{"compound": "amorphous Ga-Zn oxide (Ga:Zn = 1:2)", "system": "O atom (neighbours Zn at 1.90 Å (which has 4 O), Zn at 1.98 Å (4 O), Zn at 1.98 Å (4 O), Zn at 2.03 Å (4 O)), defect-free, quenched sample 4, 1 eV broadening, energy scale calibrated to ZnO's measured peak", "method": "r2SCAN with a full core hole", "remark": "such values missed their lab check; a learned potential made the glass", "E_onset (O K-edge, σ = 0.25 Mb) [eV]": 532.28, "spectral centroid Ec of the oxygen K-edge absorption in the range 528 to 548 eV [eV]": 538.49, "energy of the 1st of 3 peaks in the oxygen K-edge X-ray absorption spectrum [eV]": 535.0, "O K-edge absorption peak energy (2nd of 3 peaks) [eV]": 542.6, "E_peak (O K-edge absorption, peak 3 of 3) [eV]": 545.6}